DFT results

At the GGA-PBE level, EuSiO3 (P212121) shows a net magnetization of 1.40 Bohr magnetons per atom.
At the r2SCAN+rVV10 level, Rh2ZnO4 (Fd-3m) shows a net magnetization of 0.00 Bohr magnetons per atom.
According to r²SCAN, NiTiH3 (Cmcm) has a net magnetization of 0.00 Bohr magnetons per atom.
At the GGA-PBE level, ordered In0.75Ga0.25S (P1) shows a net magnetization of 0.00 Bohr magnetons per atom.
At the r²SCAN level, NiCs2Sb2 (Pmma) shows a net magnetization of 0.00 Bohr magnetons per atom.
At the r²SCAN level, Mo2IBr6 (Cm) shows a net magnetization of 0.00 Bohr magnetons per atom.
At the HSE level, chalcopyrite AlCuSe2 shows a net magnetization of 0.00 Bohr magnetons per atom.
According to r²SCAN, BaAlF5 (P21) has a net magnetization of 0.00 Bohr magnetons per atom.
According to r²SCAN, PtLiAs (Cmcm) has a net magnetization of 0.00 Bohr magnetons per atom.
At the r²SCAN level, AgBaAs (P-6m2) shows a net magnetization of 0.00 Bohr magnetons per atom.
At the r2SCAN+U level, Ni2Ag7Cl11 (C2/m) (remark: the magnetic order is undecided) shows a net magnetization of 0.20 Bohr magnetons per atom.
According to r²SCAN, ZnSr2N2 (I4/mmm) has a net magnetization of 0.00 Bohr magnetons per atom.
According to r²SCAN, TaUKO6 (F-43m) has a net magnetization of 0.00 Bohr magnetons per atom.
According to r2SCAN+rVV10, KNbBr6 (I-4) has a net magnetization of 0.00 Bohr magnetons per atom.
At the HSEsol level, Cs3Sb7 (R3) shows a net magnetization of 0.00 Bohr magnetons per atom.
At the r2SCAN+rVV10 level, Rb2CrI4 (P21/c) shows a net magnetization of 0.00 Bohr magnetons per atom.
At the r²SCAN level, Mg2RhSe4 (Imma) shows a net magnetization of 0.00 Bohr magnetons per atom.
According to r2SCAN+rVV10, MgLu2Se4 (C2/m) has a net magnetization of 0.00 Bohr magnetons per atom.
At the r2SCAN+U level, Mn2VO6 (P-421m) shows a net magnetization of 0.00 Bohr magnetons per atom.
At the GGA-PBE level, AuLa4SbO4 (Cmmm) shows a net magnetization of 0.00 Bohr magnetons per atom.
At the HSEsol level, ordered AlAs0.5P0.5 (Pmc21) shows a net magnetization of 0.00 Bohr magnetons per atom.
At the r²SCAN level, Cu6Zn3As4S12 (R3) shows a net magnetization of 0.00 Bohr magnetons per atom.
According to r²SCAN, MnZnSe2 (P3m1) has a net magnetization of 0.00 Bohr magnetons per atom.
At the GGA-PBE level, SnNb2Ta (P42/mmc) shows a net magnetization of 0.00 Bohr magnetons per atom.